magnesium titanium oxide Mg₂TiO₄ (I4̄2d, no. 122)
functional: LDA
remark: doubtful: it includes the strain energy of another functional's geometry
formation energy per atom: -3.10 eV/atom
lab value: Mg2TiO4 (Fd-3m): formation enthalpy -2164 kJ/mol, or -3.2046 eV/atom (298 K)

Y2InGaC2O2 (P3m1)
functional: r2SCAN
formation energy per atom: -1.46 eV/atom

BaCa3Ge4O12 (Pm), -3.6% biaxial strain in the (100) plane
functional: LDA
calculated minimum direct energy gap: 1.538 eV

CSe₂ (P4₂/mnm, no. 136), applied [110]–[001] shear of +0.75%
functional: r2SCAN+D3(BJ)
strain energy: 0.027 meV atom⁻¹
stress in shear: 0.027 GPa